1. BiLiO3 in R-3c: PBE (remark: doubtful) directionally averaged hole effective mass (harmonic mean) 3.061 mₑ
2. ZrSSe, 2D slab, in-plane εxx = εyy = -1.6%: WC directionally averaged hole effective mass (harmonic mean) 0.183 mₑ, strain-induced change in total energy 6.412 meV/atom, average in-plane stress σ2D (+ tensile, − compressive) -1.521 N/m
3. Na2NbBiO6 in R-3: PW91 directionally averaged hole effective mass (harmonic mean) 3.937 mₑ
4. MgGeO3 in C2/m, +2% biaxial strain parallel to (001), zero out-of-plane strain: revPBE+D3(BJ) directionally averaged hole effective mass (harmonic mean) 3.073 mₑ
5. LiNaS2 in P3m1, +1.5% biaxial strain parallel to (0001): WC directionally averaged hole effective mass (harmonic mean) 1.345 mₑ
6. Al3P2As in P3m1: PBEsol directionally averaged hole effective mass (harmonic mean) 0.307 mₑ, VRH shear modulus G 43.60 GPa, Young's modulus (Voigt–Reuss–Hill average) 111.0 GPa, elastic stiffness coefficient c11 148.5 GPa, elastic stiffness coefficient c12 52.97 GPa
7. 10H-SiC in P3m1, +2% uniaxial strain along [0001], other dimensions held: GFN1-xTB (tight binding) directionally averaged hole effective mass (harmonic mean) 1.004 mₑ, strain-induced change in total energy 6.172 meV/atom, uniaxial normal stress (compression negative) 8.617 GPa [experiment: unstrained SiC (phase not stated): hole mass 1 m_e]
8. ZnHgCd2S4 in P3m1, -0.8% biaxial strain parallel to (0001): TPSS directionally averaged hole effective mass (harmonic mean) 0.314 mₑ
9. TaYO4 in P-4m2: r²SCAN (remark: doubtful) directionally averaged hole effective mass (harmonic mean) 1.351 mₑ
10. cubic SrSnO3 in Pm-3m: RPBE (remark: doubtful: the gap is so narrow that the bands may be inverted) directionally averaged hole effective mass (harmonic mean) 1.099 mₑ
11. InSc4N5 in C2/m, uniaxial strain ∥ [010]: -0.5%: PBEsol directionally averaged hole effective mass (harmonic mean) 0.522 mₑ, strain-induced change in total energy 0.333 meV/atom, uniaxial normal stress (compression negative) -1.885 GPa
12. SO2 in P4_12_12: PBEsol (remark: doubtful) directionally averaged hole effective mass (harmonic mean) 1.891 mₑ